DFT results

## HfIrPtNi in Pmmm
PBEsol results
enthalpy of formation: -0.80 eV per atom

## Cu2AgB in R3m
r2SCAN results
enthalpy of formation: 0.44 eV per atom

## Na3ScY2O6 in C2/m, No. 12
MACE-MPA-0 (machine-learned potential) results
enthalpy of formation: -2.93 eV per atom

## PtMoNb2 in P4/mmm, No. 123
HSE06 results
remark: doubtful: it includes the strain energy of another functional's geometry
enthalpy of formation: -0.38 eV per atom

## BiPSe2I2 in Pm, No. 6
LDA results
enthalpy of formation: -0.37 eV per atom

## NbScO4 in C2/m, No. 12
SevenNet-l3i5 (machine-learned potential) results
enthalpy of formation: -3.01 eV per atom

## BaAsH in R3m, No. 160
RPA@r²SCAN results
enthalpy of formation: -0.85 eV per atom

## Cd2MgS3 in Immm, No. 71
AM05 results
enthalpy of formation: -0.83 eV per atom

## TiCaN2 in P4/nmm, No. 129
r2SCAN results
enthalpy of formation: -1.64 eV per atom

## Hg6S4SeTe in P3m1
r2SCAN results
enthalpy of formation: -0.20 eV per atom

## AuBa2As in Fm-3m, No. 225
r2SCAN results
enthalpy of formation: -1.14 eV per atom

## Au3Al in Pm-3m, No. 221
HSE06 results
enthalpy of formation: -0.20 eV per atom